Calculated properties

Formula; Space group; Functional; Result
KSmTe2; R-3m; PBEsol+SOC; "DOS within ~0.2 eV of EF 2.293 states/eV per atom; maximum site-projected spin moment 5.244 μ_B; largest magnitude of the atomic orbital moment μL 2.006 μ_B"
tetragonal ordered Nb0.125Ta0.875; P4/mmm, #123; HISS; DOS within ~0.2 eV of EF 1.056 states/eV per atom